HSE06-D3(BJ)//r²SCAN+rVV10 predicts that the etch step (*O)2SiF2 + HF(g) + H2O(g) → (*O)SiF3 + *OH + H2O(g) (HF breaking the Si-O back bond, with H2O as the proton's relay; once the site has reacted with 1 HF) on α-quartz SiO2(10-10) with 7.6 vicinal silanols per nm² (lateral cell size: 1.31 nm²) (remark: not checked against measurements; a better way to the gas may need less) has a desorption energy of the gas-phase product of -0.01 eV.